Computed values

At the RPBE on rescaled r²SCAN geometries level, the Mg-H pair (Mg on Cu's site and interstitial H) in Cu (space group Fm-3m) (108-site supercell, 3.09 Å apart, sharing 3 host neighbours, H beside 6 Cu) (remark: not checked against measurements) shows a binding energy (positive if they attract) of 0.006 eV.
At the rev-vdW-DF2 on r²SCAN+rVV10 geometries level, one Cs atom on free-standing monolayer 1T-PtSe2 with one Se vacancy in the upper face (remark: the same calculation in r2SCAN+rVV10 missed its lab check) shows a binding energy (at its deepest site, against the free atom, positive if bound) of 2.86 eV, an energy relative to the free atom (at the transition state for passing through) of 2.19 eV, an energy relative to an adatom on the pristine sheet (at its deepest site) of -0.91 eV and an energy relative to an adatom on the pristine sheet (at the transition state for passing through) of 4.14 eV.